## bixbyite yttrium sesquioxide, nitrogen–silicon defect pair (N_O–Si_Y), charge +2, C1 symmetry
RPBE at r2SCAN's lattice results
average distance between the defect Si atom and 3 neighboring O atoms: 1.691 Å
N–O bond length at the defect: 1.613 Å